Calculated properties

WC gives a neutral Cu interstitial in antifluorite Mg2Ge in Fm-3m (24-atom cell) a computed gap between filled and empty levels of 0.000 eV.

r²SCAN+SOC predicts that V<sub>7</sub>Ru (100) in I4/mmm (10.5-Å-thick slab) has a density of states within about 0.2 eV of the Fermi level of 1.098 states/eV per atom.

DFT-LDA predicts that Ti on the vanadium site (6-fold site) in V<sub>3</sub>Mo<sub>3</sub>B<sub>4</sub> in C2 (1 in every 9 substituted) (remark: doubtful: it includes the strain energy of another functional's geometry) has a substitution energy of -0.41 eV.

AM05 predicts that a neutral Rh vacancy in RhCu<sub>4</sub> in I4/m (30-atom host supercell) has a density of states within about 0.4 eV of the Fermi level of 0.559 states/eV per atom.

DFT-LDA predicts that Pb on the Sn site in PtCuZn<sub>3</sub>Sn<sub>2</sub> in P6<sub>3</sub>/mmc (1 in every 12 substituted) has a density of states within about 0.4 eV of the Fermi level of 0.265 states/eV per atom.

rVV10 predicts that a neutral Hf vacancy (next to 2 S and 4 Se) in Hf<sub>4</sub>SSe<sub>4</sub>Te<sub>3</sub> in P1 (24-atom host supercell) (remark: doubtful: it relaxed to a cell whose proportions differ from the given one's by over 8%) has a density of states within about 0.4 eV of the Fermi level of 0.399 states/eV per atom.

GGA-PBEsol gives Cs<sub>2</sub>TaBr<sub>6</sub> (0001) in P-3m1 (18.8-Å-thick slab) a work function of 3.51 eV.

HSE gives ZnCdHg2S3Se in Pm (remark: doubtful) a hole mass (harmonic mean over directions) of 0.274 m_e.